First-principles data

When a Se atom occupying an O lattice site (Se_O) in IGZO (P2/m) (Ga and Zn ordered in rows, charge +3, spin 1/2, on the O site with 1 Ga and 3 In at a mean 2.15 Å, about C1 symmetry, nucleus: In with 5 O at 2.08 to 2.25 Å and 1 Se at 2.89 Å, 2.89 Å from the atom with the most spin) is calculated with DD-PBE0 on HSE06 geometries (remark: this charge is never the stable one; the isotropic part lacks core polarization), the Fermi contact hyperfine parameter a of ¹¹⁵In is 24.4 MHz and the anisotropic ¹¹⁵In hyperfine interaction constant b (A∥ = a + 2b) is 2.79 MHz.
We ran PBEsol on HSE06 geometries on a Cu atom occupying an In lattice site (Cu_In) in bixbyite indium oxide (charge +1, spin 3/2, on the In site with 6 O at a mean 2.18 Å, about C1 symmetry, nucleus: In with 5 O at 2.09 to 2.18 Å, 3.49 Å from the atom with the most spin) (remark: the ground state is unsure; not a gapped ground state in this method; the isotropic part lacks core polarization) and found that its Fermi contact hyperfine parameter a of ¹¹⁵In is -53.0 MHz and its anisotropic ¹¹⁵In hyperfine interaction constant b (A∥ = a + 2b) is 0.72 MHz.